Computed values

formula & system & method & remark & log10(k/s⁻¹) from the adsorbed state at 250 °C \\
\hline
a-SiO$_{2}$ with a surface OH coverage of 4.1 per nm² & reaction O-[C5H13O2Si]* + Hf(NMe2)4 → O-Hf(NMe2)3* + [C5H13O2Si]NMe2 (Hf(NMe2)4 = tetrakis(dimethylamido)hafnium) at a full inhibitor layer of trimethoxy(propyl)silane (bound by Si(nPr)(OMe)3 + H* → SiC5H13O2* + CH4O; 2.8 per nm²), less one molecule per cell,, 1.45 nm² cell, gas at 10 Pa & transition-state theory on rev-vdW-DF2//r²SCAN+rVV10 & not checked against measurements; an unconfirmed saddle; one patch of a glass that a learned potential made; the slab has a lower form; with estimated vibrations & -10.5 \\